When Bi2Cs2O5 (#1) is calculated with PBEsol, the E_form is -1.26 eV atom⁻¹. We ran HSE06 on Au4Pd4RuBa3 (#3) and found that its E_form is -0.43 eV atom⁻¹. We ran r2SCAN+D3(BJ) on Cd2BeSeTe2 (#119) (remark: doubtful: it includes the strain energy of another functional's geometry) and found that its E_form is -0.52 eV atom⁻¹. We ran PET-OMat-S (machine-learned potential) on Nb2Ta3Ge (#65) and found that its E_form is -0.12 eV atom⁻¹. We ran PBEsol on Y5LaAs6 (#12) and found that its E_form is -1.57 eV atom⁻¹. When WSnS4 (Cm) is calculated with rMS-RPBEl (remark: doubtful: it includes the strain energy of another functional's geometry), the E_form is -0.14 eV atom⁻¹. We ran PBEsol on BiLa2SbO8 (#82) and found that its E_form is -2.24 eV atom⁻¹. We ran PET-OMat-S (machine-learned potential) on Pt2PdCoSe6 (#148) and found that its E_form is -0.31 eV atom⁻¹. We ran r2SCAN+SOC on AuPd5Sr8 (#82) (remark: doubtful: it includes the strain energy of another functional's geometry) and found that its E_form is -0.54 eV atom⁻¹. When Ru2IrO6 (P-3m1) is calculated with HSE06 (remark: doubtful: it includes the strain energy of another functional's geometry), the E_form is -0.69 eV atom⁻¹. We ran PBEsol+D3 on Ag6P2Te7S (Pm) (remark: doubtful: it includes the strain energy of another functional's geometry) and found that its E_form is 0.22 eV atom⁻¹. When Co4Rh2Ni5 (P1) is calculated with HSE06 (remark: doubtful: it includes the strain energy of another functional's geometry), the E_form is -0.12 eV atom⁻¹. When Ga2SrS4 (#97) is calculated with SCAN, the E_form is -1.35 eV atom⁻¹. When SnIn7Pt4Rh2 (#6) is calculated with r2SCAN, the E_form is -0.45 eV atom⁻¹. When GaAl3InP3As2 (#8) is calculated with r2SCAN, the E_form is -0.58 eV atom⁻¹. We ran vdW-DF2 on a 2D slab of OsKOCl4 (#12) (layer number N = 1) (remark: doubtful: it includes the strain energy of another functional's geometry) and found that its E_form is -1.26 eV atom⁻¹. When ReNbS4 (#2) is calculated with r2SCAN+D3(BJ), the E_form is -0.98 eV atom⁻¹. We ran PET-MAD-S 1.6 (machine-learned potential) on FrAsSe3 (P21) and found that its E_form is -0.59 eV atom⁻¹. We ran r2SCAN on cubic V2ZrO7 (#205) and found that its E_form is -2.89 eV atom⁻¹. We ran PBEsol on Y2MgS3 (#164) and found that its E_form is -1.91 eV atom⁻¹. When MgPbBr4 (P2/m) is calculated with r2SCAN+rVV10, the E_form is -1.54 eV atom⁻¹. When In3Al5Se8 (#8) is calculated with rev-vdW-DF2, the E_form is -0.65 eV atom⁻¹. We ran r2SCAN on Ru2MnMo2Ta (#139) and found that its E_form is 0.08 eV atom⁻¹. We ran WC on In4Ag2Au3 (#156) (remark: doubtful: it includes the strain energy of another functional's geometry) and found that its E_form is -0.07 eV atom⁻¹.